DFT results

hybrid DFT (HSE06) gives Ti₂Ge [P4/nmm] a density of states within about 0.2 eV of the Fermi energy of 0.646 states/eV per atom.

PET-OMat-S (machine-learned potential) predicts that VNiGa₂ [P4/mmm] (remark: without LO-TO splitting) has a maximum zone-center phonon frequency (no LO-TO splitting) of 259 cm⁻¹.